First-principles data

triclinic Ta$_{4}$AgAu (P1)
functional: PET-OMat-S (machine-learned potential)
energy of mixing from Ta2Au and Ta2Ag in the C2/m structure: -2.408 meV/atom